DFT results

Compound	Symmetry	Case	Functional	Result
C	Fd-3m	Mg on C's site next to Si on C's site, charge -1, spin 1/2, about Cs symmetry, nucleus: C with 3 C at 1.45 to 1.53 Å and 1 Mg at 1.83 Å, 2.3 Å from the atom with the most spin	PBEsol on HSE06 geometries	isotropic ¹³C hyperfine coupling a 97.0 MHz; axial ¹³C hyperfine coupling b (A∥ = a + 2b) 32.4 MHz; net spin on the atom (in its Voronoi cell) 0.263 electrons
4H-SiC	P63mc	B on C's site next to Ga on Si's site, 4H polytype, charge -1, spin 1/2, on the hexagonal site of Si and the quasi-cubic site of C, about Cs symmetry, nucleus: C with 4 Si at 1.87 to 1.90 Å, 2.99 Å from the atom with the most spin, mean of 2 alike	HSE06	isotropic ¹³C hyperfine coupling a 15.7 MHz; axial ¹³C hyperfine coupling b (A∥ = a + 2b) 5.45 MHz; net spin on the atom (in its Voronoi cell) 0.050 electrons; net s spin on the atom (in its PAW sphere) 0.004 electrons; net p spin on the atom (in its PAW sphere) 0.029 electrons